Calculated properties

Q: What does DFT-HSE06 give for the point defect $\mathrm{Pb_{Sb}}$ in hexagonal Ca$_{6}$NiSb$_{2}$ (#189) (1 in 12)?
A: The density of states within about 0.4 eV of the Fermi level is 0.500 states/eV per atom.

Task: estimate the mBEEF result for the point defect $\mathrm{Sn_{Sb}}$ in trigonal PdPtSb$_{2}$ (#164) (1 in 18).
Answer: density of states within about 0.4 eV of the Fermi level 0.491 states/eV per atom

Q: What does r2SCAN+rVV10 give for the point defect $\mathrm{v_{Pt}}$[0] (site 3 of 4) in monoclinic Pt$_{4}$SSe$_{6}$Te (#8) (24-atom cell)?
A: The density of states within about 0.4 eV of the Fermi level is 0.451 states/eV per atom.

Q: What does DFT-HSE06 give for the point defect $\mathrm{As_{P}}$ (site 3 of 3) in tetragonal La$_{2}$Pd$_{3}$AgP$_{4}$ (#115) (25% As)?
A: The density of states within about 0.4 eV of the Fermi level is 0.263 states/eV per atom.